Simulation summary

Task: estimate the HSE06 on r²SCAN geometries result for an O atom (neighbours Ga at 1.85 Å (which has 4 O), Ga at 1.86 Å (4 O), In at 2.13 Å (4 O); 2.95 Å from the defect) at an O vacancy (charge 0; the missing O was bonded to 3 In and 1 Ga; nearest metals In at 1.5 Å, In at 2.1 Å, Ga at 2.5 Å, In at 2.8 Å and Ga at 3.5 Å) in non-crystalline InGaZnO<sub>4</sub> (remark: such values missed their lab check; a learned potential made the glass).
Answer: ¹⁷O C_Q 6.64 MHz and quadrupolar asymmetry parameter η<sub>Q</sub> 0.39